Computed values

At the SevenNet-l3i5 (machine-learned potential) level, Sr2TaNbO7 (Amm2) (remark: doubtful: the cell and its end members may not have kept one structure) shows a ΔE_mix vs. Cmcm Sr2Ta2O7 and Cmcm Sr2Nb2O7 of -0.065 meV atom⁻¹.